Simulation summary

the gas-phase reaction ZrF4(NCMe) → ZrF4 + MeCN, NCMe: acetonitrile by CCSD(T)//PBE0-D3(BJ) (remark: not checked against measurements) → ΔH$_{diss}$(298 K) of the bond 73.2 kJ mol⁻¹